DFT results

| compound | space group | functional | result |
|---|---|---|---|
| C₁₇H₁₁BrN₂ | P-1, No. 2 | r2SCAN+rVV10 | m_e* (DOS) 3.2 m_e; effective density of states for electrons at room temperature 1.4e+20 cm⁻³; energy offset of the second conduction band from the first 0.34 eV; hole effective mass m_h* 5.3 m_e; m_h* (DOS) 6.0 m_e; N_v at room temperature 3.7e+20 cm⁻³ |
| IrGaLi₄O₆ | C2, No. 5 | DFT-r2SCAN | m_e* (DOS) 3.9 m_e; effective density of states for electrons at room temperature 1.9e+20 cm⁻³; splitting between the lowest CB and the next like-spin CB 0.29 eV; hole effective mass m_h* 2.8 m_e; m_h* (DOS) 8.4 m_e; N_v at room temperature 6.1e+20 cm⁻³ |
| NiSr₂F₆ | P4₂/mnm, No. 136 | r2SCAN+U | m_e* (DOS) 13 m_e; effective density of states for electrons at room temperature 1.1e+21 cm⁻³; splitting between the lowest CB and the next like-spin CB 0.00 eV; energy of the opposite-spin conduction band minimum above the CBM 0.16 eV; hole effective mass m_h* 42 m_e; m_h* (DOS) 17 m_e |
| C₁₁H₇N | P2₁, No. 4 | r2SCAN+rVV10 | m_e* (DOS) 3.8 m_e; effective density of states for electrons at room temperature 1.8e+20 cm⁻³; energy offset of the second conduction band from the first 0.00 eV; hole effective mass m_h* 3.0 m_e; m_h* (DOS) 4.9 m_e; N_v at room temperature 2.7e+20 cm⁻³ |
| Cu₂LaBa₂TlO₇ | Pmm2, No. 25 | DFT-r2SCAN | m_e* (DOS) 2.3 m_e; effective density of states for electrons at room temperature 9e+19 cm⁻³; splitting between the lowest CB and the next like-spin CB 0.00 eV; hole effective mass m_h* 0.60 m_e; m_h* (DOS) 3.1 m_e; N_v at room temperature 1.3e+20 cm⁻³ |
| Zn2GaTaN4 | Pmn21 | DFT-r2SCAN | m_e* (DOS) 0.60 m_e; effective density of states for electrons at room temperature 1.2e+19 cm⁻³; energy offset of the second conduction band from the first 0.65 eV; hole effective mass m_h* 1.6 m_e; m_h* (DOS) 2.9 m_e; N_v at room temperature 1.3e+20 cm⁻³ |
| InNa₃Cl₆ | P-31c, No. 163 | r2SCAN+rVV10 | m_e* (DOS) 0.77 m_e; effective density of states for electrons at room temperature 1.7e+19 cm⁻³; energy offset of the second conduction band from the first 0.37 eV; hole effective mass m_h* 13 m_e; m_h* (DOS) 20 m_e; N_v at room temperature 2.2e+21 cm⁻³ |
| RhZnSr₂O₆ | Fm-3m, No. 225 | DFT-r2SCAN | m_e* (DOS) 1.9 m_e; effective density of states for electrons at room temperature 6.4e+19 cm⁻³; splitting between the lowest CB and the next like-spin CB 0.39 eV; hole effective mass m_h* 1.6 m_e; m_h* (DOS) 3.1 m_e; N_v at room temperature 1.4e+20 cm⁻³ |